{"compound": "the gas-phase dissociative electron attachment e⁻ + MoSF3 → MoSF2 + F⁻", "method": "CCSD(T)//ωB97X-D3(BJ)", "remark": "not checked against measurements; some of this molecule's thresholds have a large triples correction", "0 K thermochemical limit for the reaction [eV]": 1.24}
{"compound": "wz-AlN with a cation-site Sc concentration of 41.7%", "system": "(0001) film, 0% biaxial strain, one Al₂₈Sc₂₀N₄₈ SQS", "method": "r²SCAN+rVV10", "effective coordination number of Al": 4.0, "average bond length lav of Al [Å]": 1.912, "effective coordination number of Sc": 4.0, "average bond length lav of Sc [Å]": 2.076, "effective coordination number of N": 3.8, "average bond length lav of N [Å]": 1.963}